m-HfO2, (Ca_Hf–Nb_Hf) defect complex; HSE06 hybrid DFT (remark: the host may rearrange around Ca_Hf–Nb_Hf(+1); shallow levels aren't counted); highest stable charge state q_max 1 e
zincblende SZn, Ag_Zn defect; HSE06 hybrid DFT (remark: shallow levels aren't counted); highest stable charge state q_max 1 e; lowest stable q -1 e